Simulation summary

## Ba2Bi2O2S3 [C2/m], -0.75% biaxial strain in the (100) plane
r²SCAN+D3(BJ) results
average ε∞: 6.837
directionally averaged long-wavelength refractive index: 2.615

## Zn2SiO4 (zinc silicate) [I-42m, #121], -0.5% strain applied along the [001] axis
PBE0 results
computed energy gap: 5.3 eV
measured: unstrained Zn2SiO4 (willemite, R-3): band gap 5.4 eV

## Ru7Al2 [P-3m1, #164], lattice fixed to that of Fe7Al2
DFT (r2SCAN) results
density of electronic states g(E) within roughly 0.2 eV on either side of the Fermi level: 0.708 states/eV per atom
electron spin polarization in an energy window around EF: -6.55 %
max. atomic spin moment ms: 1.267 μB

## FeHfSb2 [P-3m1, #164]
SevenNet-0 (machine-learned potential) results
remark: doubtful: it relaxed to a cell whose proportions differ from the given one's by over 8%
frequency of the highest optical mode at Γ in the computed cell: 213.2 cm-1

## Mg3ZnO4 [Cmmm, #65], under 8 GPa
hybrid DFT (HSE06) results
computed minimum direct band gap: 5.705 eV

## A15 tungsten, -2.4% equibiaxial strain in (110)
DFT (r2SCAN) results
remark: without LO-TO splitting
highest-frequency Γ mode without LO–TO splitting: 275 cm-1

## Nb5VIn2 [I4/mmm, #139]
r²SCAN-L results
V/N: 18 Å³/atom

## LuSeO3F [P21/m]
DFT (PBEsol) results
remark: without LO-TO splitting
highest-frequency Γ mode without LO–TO splitting: 840 cm-1